O_N substitution in the TaN(001)/amorphous HfO2/TaN(001) sandwich, 4.5 Å deep in the electrode from interface 1, site with 6 Ta nearest neighbours, areal density 8.0×10¹³ cm⁻² / PBEsol (remark: one site in one model) / net atomic charge of O from Bader analysis: -1.39 e
interstitial O in the stack Mo(110)/amorphous Al2O3/Mo(110), with 6.2 additional O/nm², depth in electrode 3.3 Å (from interface 1), sheet density 8.9×10¹³ cm⁻² / LAK (remark: one site in one model) / net atomic charge of O from Bader analysis: -1.32 e
interstitial O in a stack of amorphous SiO2 between TiN(001) electrodes with 1.7 more O per nm², 2.2 Å inside the electrode from interface 1, 8.6×10¹³ per cm² / LAK (remark: one site in one model; the defect moves or rebonds away from this site) / net atomic charge of O from Bader analysis: -1.45 e